Computed values

According to r²SCAN+rVV10, a free-standing (-111) film of 8 cation layers cut from monoclinic (P21/c) Hf0.5Zr0.5O2 (Hf and Zr in alternate planes, with 4 × (O replaced by 2 F) on each face per 44 Å² cell) (remark: not checked against measurements) has an out-of-plane distance between metal-ion layers 1 and 2, numbered from the termination with the higher vacuum level of 3.271 angstrom, an out-of-plane distance between metal-ion layers 2 and 3, numbered from the termination with the higher vacuum level of 3.144 angstrom, an out-of-plane distance between metal-ion layers 3 and 4, numbered from the termination with the higher vacuum level of 3.149 angstrom, an out-of-plane distance between metal-ion layers 4 and 5, numbered from the termination with the higher vacuum level of 3.147 angstrom, an out-of-plane distance between metal-ion layers 5 and 6, numbered from the termination with the higher vacuum level of 3.151 angstrom and an out-of-plane distance between metal-ion layers 6 and 7, numbered from the termination with the higher vacuum level of 3.151 angstrom.